First-principles data

r2SCAN+rVV10 predicts that rhombohedral PbSnSe$_{2}$ in R$\bar{3}$m has a bulk modulus of 55 GPa.